We ran r2SCAN+rVV10//rev-vdW-DF2 on the dissociation of adsorbed CH2NH2 into adsorbed CHNH2 and H on the Al/Rh-terminated RhAl(110) surface (remark: the same calculation in rev-vdW-DF2 missed its lab check) and found that its barrier height from the adsorbed reactant to the transition state is 0.57 eV. We ran DD-RSH-CAM on the Ru interstitial (Ru(i)) in HfO2 (hafnia) (space group Pca21, orthorhombic) (remark: a lower state may be missing; a charge may not be stable; this method missed its lab check on levels) and found that its 300 K emission peak width (FWHM) for capture of a VBM hole by the +1 charge state is 0.86 eV. When rock salt AlN with Ca on 12.5% of the cation sites and Hf on 12.5% of the cation sites (stress-free, one quasi-random Al36Ca6Hf6N48 cell) is calculated with r2SCAN+rVV10, the volume per cation is 19.05 Å3. When an O atom (neighbours In at 2.08 Å (which has 4 O), In at 2.09 Å (6 O), Ga at 2.21 Å (6 O), In at 2.60 Å (7 O); 3.53 Å from the defect) at an O vacancy (charge +1; the missing O was bonded to 2 In and 2 Ga; nearest metals In at 1.8 Å, Ga at 2.0 Å, In at 2.3 Å, Ga at 2.8 Å and Ga at 3.4 Å) in amorphous In-Ga mixed oxide with a molar In-to-Ga ratio of 2:1 is calculated with HSE06 on r2SCAN geometries (remark: a learned potential made the glass; it may ionize in a larger cell; this form is never the stable one in HSE06), the N_s↑ − N_s↓ in the atom's PAW sphere is 0.003 electrons and the n_p↑ − n_p↓ within the atomic PAW sphere is 0.042 electrons. When a rutile cell of 16 TiO2 formula units with 2 Ti replaced with Al and 1 O atom removed (most stable candidate in the search, 0% biaxially strained (001) layer with monoclinic Cm symmetry) is calculated with PBEsol (remark: not checked against measurements), the deformation energy vs. the unstressed lattice is 0.0 meV per formula unit and the avg. in-plane stress (tensile +, compressive −) is 0.0 GPa. We ran harmonic transition-state theory on RPBE//rev-vdW-DF2 on breakdown of RhH(PF3)4 already adsorbed on rhodium (111) into RhH(PF3)3* and PF3* (remark: an adsorbed state has a lower form, perhaps behind a barrier; no saddle was found on the path; the reactant is unbound in this method, so this means little) and found that its log10 k_fwd (s⁻¹) at 200 °C is 13.0, its log10 k_fwd (s⁻¹) at 300 °C is 13.1 and its log10 k_fwd (s⁻¹) at 400 °C is 13.1. When a S-on-O substitution (S(O)) in monoclinic zirconium dioxide (at the O site with 3 Zr neighbors (average distance 2.09 Å), spin moment 0 μB in the +6 charge state and 1 μB in the +5 charge state, with the +6 charge state in a metastable structure) is calculated with r2SCAN (remark: it has rearranged away from the named sites; one charge is never the lowest (negative U); an unsure charge correction; other motions may carry the capture; the carrier moves to other atoms on the way, and a lower barrier may exist; one vibration describes it poorly; from an extrapolated curve; such barriers missed their lab check, and real ones can be far lower), the non-radiative electron-capture barrier by Marcus theory, starting from charge state +6 is 0.05 eV. When the isolated neutral Ne–Lu diatomic system (lowest potential curve found, separated-atom asymptote set to zero) is calculated with scalar-relativistic MP2 (remark: not checked against measurements), the pair potential V(r) at r = 1.3 Å is 20.95 eV, the pair potential V(r) at r = 1.4 Å is 13.62 eV, the pair potential V(r) at r = 1.5 Å is 8.848 eV, the pair potential V(r) at r = 1.6 Å is 5.783 eV, the pair potential V(r) at r = 1.8 Å is 2.603 eV and the pair potential V(r) at r = 2 Å is 1.334 eV. We ran detailed balance with unit sticking on optB88-vdW//rev-vdW-DF2 on SiCl4 adsorbed on Mo(321) (remark: the same calculation in rev-vdW-DF2 missed its lab check on binding energies; some starts fell apart, so it may be short-lived) and found that its log10 k_des (s⁻¹) at 200 °C is 7.1, its log10 k_des (s⁻¹) at 300 °C is 8.4 and its log10 k_des (s⁻¹) at 400 °C is 9.4. When the reaction [C5H9O2]* + Mo(CO)6 → [C5H9O2]Mo(CO)5* + CO at a full inhibitor layer of pivalic acid (bound by tBuCOOH + OH* → C5H9O2* + H2O; 3.6 per nm²) on amorphous Al2O3 with 7.2 OH/nm² (slab cell with a surface area of 1.11 nm²) is calculated with r2SCAN+rVV10 (remark: not checked against measurements; one patch of a glass that a learned potential made; the slab has a lower form), the saddle-point energy relative to the isolated reactants is 1.41 eV, the energy barrier with respect to the adsorbed state is 1.78 eV, the reaction energy from the separated reactants to the adsorbed products is 1.00 eV and the reaction energy from the separated reactants to the separated products is 1.16 eV. When Ta (space group Im-3m) (under a constant hydrostatic pressure of 4 GPa, in tension along [111], other stresses relaxed, stress and strain counted from the hydrostatic state) is calculated with r2SCAN, the ε_trans along [1-10] at ε_axial = +1% is -0.3 %, the ε_trans along [1-10] at ε_axial = +2.5% is -0.8 %, the ε_trans along [1-10] at ε_axial = +5% is -1.6 %, the ε_trans along [1-10] at ε_axial = +7.5% is -2.4 % and the ε_trans along [1-10] at ε_axial = +8.8% is -2.9 %. We ran scalar-relativistic r2SCAN on the isolated neutral Sr–Ba diatomic system (lowest electronic state found, unrestricted calculation) (remark: spin-contaminated, so the true ground state's may differ) and found that its difference between the numbers of majority- and minority-spin electrons at 3.25 Å is 2, its difference between the numbers of majority- and minority-spin electrons at 3.5 Å is 2 and its difference between the numbers of majority- and minority-spin electrons at 3.75 Å is 0.00.